DFT results

gas-phase MnCl(CO)₂⁺ production via e⁻ + MnCl(CO)₃ → MnCl(CO)₂⁺ + CO + 2e⁻
functional: B2GP-PLYP-D3(BJ)//ωB97X-D3(BJ)
remark: not checked against measurements
Eth (thermochemical, 0 K): 8.47 eV

first transition state in the aqueous oxidation of the Si-C bond of Si(OH)3-CH3 (a cluster model of a low-k organosilicate) by peracetic acid, 3 further explicit waters, etchant at 1 mol/L, multistep oxidation; at this point: Si-O forms
functional: B3LYP-D4/C-PCM
silicon–carbon separation along the bond to the leaving group: 1.856 angstrom
magnitude of the imaginary frequency ν‡: 126 cm⁻¹
Si-O distance (forming bond): 2.343 angstrom
∠(incoming group···central atom–leaving group): 80 °

amorphous mixed oxide of indium, gallium and zinc in the atomic proportions 1:3:2, O atom (bonded to 2 Ga and 1 Zn; 3.02 Å from the defect) at an O vacancy holding two H (charge 0; as two H on metals; the missing O was bonded to 2 Ga and 1 Zn; nearest metals Ga at 1.9 Å, Ga at 2.0 Å, Zn at 2.2 Å, Ga at 3.1 Å and Ga at 3.2 Å)
functional: DFT (r2SCAN)
remark: such values missed their lab check; a learned potential made the glass
nuclear quadrupole coupling constant C_Q of ¹⁷O: 4.30 MHz
EFG asymmetry parameter η: 0.47

gas-phase CFCl⁺ production via e⁻ + C₂F₃Cl → CFCl⁺ + CF₂ + 2e⁻, parent molecule: chlorotrifluoroethylene
functional: PBE0-D3(BJ)//ωB97X-D3(BJ)
Eth (thermochemical, 0 K): 13.75 eV

gaseous SnCl2, name: tin dichloride
functional: ωB97M-V//ωB97X-D3(BJ)
E(cation//cation) − E(cation//neutral): -0.25 eV
energy of the optimised anion relative to the vertically formed anion: -0.22 eV

F-covered amorphous HfO₂ (6.7 F atoms/nm²), reaction Hf* + F* + CH3OH(g) → Hf(OCH3)* + HF(g) at a top Hf atom (originally bonded to 5 F and 1 O), 1.19 nm² surface cell
functional: ωB97M-V//r2SCAN+rVV10
remark: not checked against measurements; one patch of a glass that a learned potential made; the surface is metastable, as it has a lower form
reaction energy of ligand uptake: 0.01 eV

elementary step SiH₃CH₃* + * → CH₃* + SiH₃* on Si-terminated NbSi₂(10-12)
functional: harmonic transition-state theory on optB88-vdW//rev-vdW-DF2
remark: the same calculation in rev-vdW-DF2 missed its lab check on barriers
log10(kf/s⁻¹) at 200 °C: -0.8
log10(kf/s⁻¹) at 300 °C: 1.5
log10(kf/s⁻¹) at 400 °C: 3.2
300 °C reverse rate constant per site at unit coverages, log10(k/s⁻¹): -2.2
log₁₀ of the surface reaction probability per collision from the gas phase at 300 °C: -9.1

Rh(111) with adsorbed CH₂NC
functional: rev-vdW-DF2
Bader charge on the adsorbate (net): -0.21 e
Δφ on adsorption at 1.01 nm² per adsorbate: -0.56 eV
ω_max of the adsorbate (harmonic): 3092 cm⁻¹

dissociation of adsorbed Ni(CH₂CHCH₂) into adsorbed Ni and adsorbed CH₂CHCH₂ on the mixed Al/Ni-terminated NiAl(110) surface
functional: optB88-vdW//rev-vdW-DF2
remark: the same calculation in rev-vdW-DF2 missed its lab check
activation energy from the adsorbed reactant: 1.29 eV

gas-phase dissociative ionization e⁻ + SnCl4(PMe3) → SnCl4 + PMe3⁺ + 2 e⁻
functional: r2SCAN-D4//ωB97X-D3(BJ)
remark: not checked against measurements
Eth (thermochemical, 0 K): 8.49 eV

gas-phase dissociative ionization e⁻ + BBr3(NCMe) → BBr3⁺ + MeCN + 2 e⁻, NCMe: acetonitrile
functional: CCSD(T)//ωB97X-D3(BJ)
remark: not checked against measurements
Eth (thermochemical, 0 K): 10.91 eV

alpha-quartz GeO2 (P3121), N on O's site, in its lowest form at each charge
functional: DFT (r2SCAN)
remark: not checked against measurements
minimum principal component of the elastic dipole tensor, charge state -1, Fermi level at the valence band maximum (positive for expansion): -1.9 eV
second-largest principal value of the elastic dipole tensor Pij at q = -1 with the Fermi level at the valence band edge (positive sign for expansion): 0.6 eV
highest elastic dipole principal value for the defect with charge -1, Fermi level at the top of the valence band (expansion positive): 2.0 eV

SiC (P6₃mc, #186), Ga substituting for Si at the (0001) triple Shockley-type stacking fault, (5,3) in Zhdanov notation,, 4H structure, stacking in Zhdanov notation toward the Si-polar face, net charge -1, ΔE = E(site) − E(bulk h site on the polar fault's lower-energy side)
functional: HSE06 on r2SCAN geometries (VASP)
remark: not checked against measurements; uncertain by about 0.01 eV from the potential step across the fault
site energy at 0.9 Å from the fault center toward the anion face (cubic stacking): 0.139 eV
E_site at d = 1.6 Å from the fault center (cation-face side, hexagonal layer): 0.063 eV

carbon-doped oxide (SiCOH) with two CH3 for every three Si (amorphous Si₂₇C₁₈O₄₅H₅₄ model), reaction Si-CH3 + NH3 → Si-NH2 + CH4 of one molecule with one Si-CH3 bond, lowest located in a site search for this bond type
functional: PBE0-D3(BJ) on r2SCAN+rVV10 geometries
remark: the same calculation in r2SCAN+rVV10 missed its lab check on reaction energies; the glass is a bond-switching model
ΔE_rxn (vs. free molecule + empty glass, by-product removed to the gas phase, negative = favourable): -0.75 eV

a Si vacancy with added 3 H near the interface of HfO2/SiO2 on Si0.75Ge0.25(001) strained to Si, 3.1 Å into the Si0.75Ge0.25 from interface 1, the upper (001) face of Si0.75Ge0.25 against SiO2
functional: HISS
remark: one site in one model; shallow levels aren't counted
stable defect charge at EF − EV = 0, with EV that of Si₀.₇₅Ge₀.₂₅: 1 e
most stable defect charge when the Fermi energy is at the bottom of the Si₀.₇₅Ge₀.₂₅ conduction band: -1 e

gaseous SrMe2, name: dimethylstrontium
functional: ωB97M-V//ωB97X-D3(BJ)
remark: not checked against measurements
VIE: 7.18 eV
first adiabatic ionization energy: 6.68 eV
VEA: 0.49 eV
AEA: 0.57 eV
vertical detachment energy (VDE) of the anion: 0.59 eV